rev-vdW-DF2 run on interstitial Pd inside the layer in free-standing monolayer 2H-WSe2 (remark: the same atoms are lower as another defect; not checked against measurements) finished: binding energy of the free neutral atom to the sheet (positive if bound) = -1.08 eV
HSE06 hybrid DFT run on Fe adatom on free-standing monolayer phosphorene (remark: the same atoms are lower as another defect; not checked against measurements) finished: binding energy of the free neutral atom to the sheet (positive if bound) = 1.75 eV